Calculations on a Ga atom (bonded to 4 O; 3.07 Å from the defect) at an O vacancy holding two H (charge 0; as two H on metals; the missing O was bonded to 1 In, 1 Ga and 2 Zn; nearest metals Ga at 1.8 Å, Zn at 2.0 Å, In at 2.2 Å, Zn at 2.3 Å and In at 3.6 Å) in a-InGaZnO$_4$ cooled at a rate of 270 × 10¹² K/s with r²SCAN (remark: such values missed their lab check; a learned potential made the glass; the sign means little, as η is near 1) yield a NQCC C_Q for Ga-71 of 12.9 MHz and an EFG asymmetry parameter η of 0.92.